Computed values

- Cu2TiSe2Te (Imm2): HSEsol calculated band gap Eg 1.1 eV